First-principles data

At the r2SCAN meta-GGA level, rhombohedral LiLuSiCO6 in R3 shows an effective mass of electrons of 0.92 m0.
According to AM05, trigonal AcCuTeO6 in P312 (remark: doubtful: the gap is so narrow that the bands may be inverted) has an effective mass of electrons of 1.21 m0.
According to DFT (PBEsol), tetragonal SbVO4 in I41/amd (remark: doubtful) has an effective mass of electrons of 0.81 m0.
At the DFT-LDA level, rhombohedral As2S2Te in R3m shows an effective mass of electrons of 0.12 m0.
According to LDA (VWN), cubic BaPdF6 in Fm-3m (remark: doubtful) has an effective mass of electrons of 1.22 m0.
According to optB88-vdW, Ca2O2BrCl in C2/m (remark: doubtful) has an effective mass of electrons of 1.42 m0.
At the r2SCAN meta-GGA level, monoclinic Ir2As2TeSe in P21 (remark: doubtful) shows an effective mass of electrons of 0.92 m0.
At the MVS level, monoclinic ZrSiN2O in Cc shows an effective mass of electrons of 2.35 m0.
At the LDA+U level, cubic AlVO4 in F-43m shows an effective mass of electrons of 3.32 m0.
According to DFT (PBEsol), tetragonal CsRb2TcO4 in I-4 has an effective mass of electrons of 1.44 m0.
At the rev-vdW-DF2 level, rhombohedral CaCdPH in R-3m shows an effective mass of electrons of 0.52 m0.
According to DFT (PBEsol), Tl3FBr2 in Immm has an effective mass of electrons of 0.29 m0.
At the r2SCAN meta-GGA level, tetragonal CuInSiTe4 in I-4 (remark: doubtful) shows an effective mass of electrons of 0.26 m0.
According to r2SCAN meta-GGA, rhombohedral CsInS2 in R-3m has an effective mass of electrons of 0.24 m0.
According to DFT (PBEsol), tetragonal MgCdO2 in I-42d has an effective mass of electrons of 0.23 m0.
According to DFT (PBEsol), Pb5S2Se2Te in R3m (remark: doubtful: the gap is so narrow that the bands may be inverted) has an effective mass of electrons of 0.11 m0.
At the DFT-LDA level, triclinic RbTlSiSe3 in P1 shows an effective mass of electrons of 0.61 m0.
At the vdW-DF3-opt1 level, trigonal LaInCN2O2 in P3m1 shows an effective mass of electrons of 0.74 m0.
According to rev-vdW-DF2+U, tetragonal Cu2CrS4 in I-42m has an effective mass of electrons of 1.76 m0.
According to DFT (PBEsol), trigonal ScGaAlN3 in P-3m1 has an effective mass of electrons of 0.37 m0.
According to DFT (PBEsol), orthorhombic Pb4O2F2IBr in Cmm2 has an effective mass of electrons of 0.30 m0.
At the EV93 level, cubic BaY2O4 in Fd-3m shows an effective mass of electrons of 0.52 m0.
According to vdW-DF2, tetragonal Ba4MgTe5 in I4/mmm has an effective mass of electrons of 0.27 m0.
At the HSE06 hybrid DFT level, monoclinic Ga2Al2AsSb3 in Cm shows an effective mass of electrons of 0.10 m0.
According to r2SCAN meta-GGA, cubic Rb2MgCdF6 in Fm-3m has an effective mass of electrons of 0.54 m0.
At the r2SCAN meta-GGA level, RbAuF6 in R-3 (remark: doubtful) shows an effective mass of electrons of 4.95 m0.
According to r²SCAN+rVV10, rhombohedral Cd3ZnS2Te2 in R3m has an effective mass of electrons of 0.12 m0.
According to HISS+SOC, Ba3SiO in Imma has an effective mass of electrons of 0.19 m0.
According to r2SCAN meta-GGA, tetragonal SrPdCl4 in I4/mcm has an effective mass of electrons of 0.74 m0.
At the r2SCAN meta-GGA level, cubic Rb2NaAlH6 in Fm-3m shows an effective mass of electrons of 0.40 m0.
According to DFT (PBEsol), monoclinic Ba2CaPbTe4 in P2/m (remark: doubtful) has an effective mass of electrons of 0.39 m0.
According to r2SCAN meta-GGA, Ca4Cd2SbAsBi2 in Cm has an effective mass of electrons of 0.32 m0.